First-principles data

* Al3Ca2Ga5 [No. 21]: PBEsol calculated band gap E_g 0.00 eV
* Pd2Pt2Cu [Cmcm]: HSE06 calculated band gap E_g 0.00 eV
* C2H9N4O4P [Cc]: rVV10 calculated band gap E_g 4.78 eV
* CuS2Sc5Se6 [No. 160], +1% (0001) biaxial strain, out-of-plane dimension fixed: LDA calculated band gap E_g 0.96 eV
* Nb6MoPd [Cmmm]: r2SCAN-L calculated band gap E_g 0.00 eV
* Au3NbTe4 [P-43m]: B3PW91 calculated band gap E_g 1.99 eV
* RhSi2Zn [No. 59]: HSEsol calculated band gap E_g 0.00 eV
* Ba3Mg2Cu2As4 [P-3m1]: PBE0 calculated band gap E_g 1.52 eV